Task: estimate the r²SCAN result for the (001) surface of Fe5Si2B (I4/mcm).
Answer: r2SCAN-calculated adsorption energy E_ads for COOH -1.54 eV, r2SCAN-calculated adsorption energy E_ads for HCOO -2.34 eV and r²SCAN relative adsorption energy ΔΔE_ads(COOH − HCOO) 0.8 eV

Task: estimate the r²SCAN result for the (101) surface of Sr2Cu3Ge5 (Ibam) (slab: large).
Answer: r2SCAN-calculated adsorption energy E_ads for COOH -1.33 eV, r2SCAN-calculated adsorption energy E_ads for HCOO -2.29 eV and r²SCAN relative adsorption energy ΔΔE_ads(COOH − HCOO) 0.968 eV

Task: estimate the r²SCAN result for spinel CdV2O4(311) surface.
Answer: r2SCAN-calculated adsorption energy E_ads for COOH -2.51 eV, r2SCAN-calculated adsorption energy E_ads for HCOO -3.77 eV and r²SCAN relative adsorption energy ΔΔE_ads(COOH − HCOO) 1.256 eV

Task: estimate the r²SCAN result for the (110) surface of SrAu11Ge (C2/m) (slab: large).
Answer: r2SCAN-calculated adsorption energy E_ads for COOH -1.26 eV, r2SCAN-calculated adsorption energy E_ads for HCOO -1.53 eV and r²SCAN relative adsorption energy ΔΔE_ads(COOH − HCOO) 0.268 eV

Task: estimate the r²SCAN result for the (001) surface of Fe5B2P (I4/mcm).
Answer: r2SCAN-calculated adsorption energy E_ads for COOH -0.99 eV, r2SCAN-calculated adsorption energy E_ads for HCOO -1.53 eV and r²SCAN relative adsorption energy ΔΔE_ads(COOH − HCOO) 0.547 eV

Q: What does r²SCAN give for the (100) surface of NiSbS (P213)?
A: The r2SCAN-calculated adsorption energy E_ads for COOH is -0.44 eV, the r2SCAN-calculated adsorption energy E_ads for HCOO is -0.92 eV and the r²SCAN relative adsorption energy ΔΔE_ads(COOH − HCOO) is 0.487 eV.

Q: What does r²SCAN give for mu-Nb6Fe7(0001) surface (R-3m, No. 166)?
A: The r2SCAN-calculated adsorption energy E_ads for COOH is -2.92 eV, the r2SCAN-calculated adsorption energy E_ads for HCOO is -4.14 eV and the r²SCAN relative adsorption energy ΔΔE_ads(COOH − HCOO) is 1.225 eV.

Q: What does r²SCAN give for CuGeAsSe(0001) surface (R3m, No. 160) (slab: large)?
A: The r2SCAN-calculated adsorption energy E_ads for COOH is -0.20 eV, the r2SCAN-calculated adsorption energy E_ads for HCOO is -1.07 eV and the r²SCAN relative adsorption energy ΔΔE_ads(COOH − HCOO) is 0.87 eV.

Q: What does r²SCAN give for SrAu5Cd(110) surface (I-4m2, No. 119)?
A: The r2SCAN-calculated adsorption energy E_ads for COOH is -1.35 eV, the r2SCAN-calculated adsorption energy E_ads for HCOO is -2.29 eV and the r²SCAN relative adsorption energy ΔΔE_ads(COOH − HCOO) is 0.941 eV.

Q: What does r²SCAN give for the (110) surface of NaMgAu5 (I-4m2)?
A: The r2SCAN-calculated adsorption energy E_ads for COOH is -0.96 eV, the r2SCAN-calculated adsorption energy E_ads for HCOO is -1.62 eV and the r²SCAN relative adsorption energy ΔΔE_ads(COOH − HCOO) is 0.66 eV.

Q: What does r²SCAN give for Fe4GeAs3(101) surface (Pm, No. 6)?
A: The r2SCAN-calculated adsorption energy E_ads for COOH is -1.13 eV, the r2SCAN-calculated adsorption energy E_ads for HCOO is -1.75 eV and the r²SCAN relative adsorption energy ΔΔE_ads(COOH − HCOO) is 0.62 eV.

Q: What does r²SCAN give for Fe3Co4Al(312) surface (P4/mmm, No. 123) (slab: large)?
A: The r2SCAN-calculated adsorption energy E_ads for COOH is -1.72 eV, the r2SCAN-calculated adsorption energy E_ads for HCOO is -2.68 eV and the r²SCAN relative adsorption energy ΔΔE_ads(COOH − HCOO) is 0.96 eV.

Q: What does r²SCAN give for NdMgNi4H4(110) surface (Pmn21, No. 31)?
A: The r2SCAN-calculated adsorption energy E_ads for COOH is -1.98 eV, the r2SCAN-calculated adsorption energy E_ads for HCOO is -2.71 eV and the r²SCAN relative adsorption energy ΔΔE_ads(COOH − HCOO) is 0.734 eV.

Q: What does r²SCAN give for MnFeCo6(122) surface (Amm2, No. 38)?
A: The r2SCAN-calculated adsorption energy E_ads for COOH is -1.46 eV.

Q: What does r²SCAN give for CaAu2Sn3(100) surface (C2/m, No. 12) (slab: large)?
A: The r2SCAN-calculated adsorption energy E_ads for COOH is -1.12 eV, the r2SCAN-calculated adsorption energy E_ads for HCOO is -2.45 eV and the r²SCAN relative adsorption energy ΔΔE_ads(COOH − HCOO) is 1.333 eV.

Q: What does r²SCAN give for the (210) surface of WFeB (Pnma)?
A: The r2SCAN-calculated adsorption energy E_ads for COOH is -1.75 eV, the r2SCAN-calculated adsorption energy E_ads for HCOO is -2.62 eV and the r²SCAN relative adsorption energy ΔΔE_ads(COOH − HCOO) is 0.865 eV.

Task: estimate the r²SCAN result for YMgCo2Ni2(011) surface (Imm2, No. 44).
Answer: r2SCAN-calculated adsorption energy E_ads for COOH -3.13 eV, r2SCAN-calculated adsorption energy E_ads for HCOO -4.17 eV and r²SCAN relative adsorption energy ΔΔE_ads(COOH − HCOO) 1.041 eV

Q: What does r²SCAN give for the (11-20) surface of Ag3Au2Sn (R32)?
A: The r2SCAN-calculated adsorption energy E_ads for COOH is -0.45 eV, the r2SCAN-calculated adsorption energy E_ads for HCOO is -1.08 eV and the r²SCAN relative adsorption energy ΔΔE_ads(COOH − HCOO) is 0.627 eV.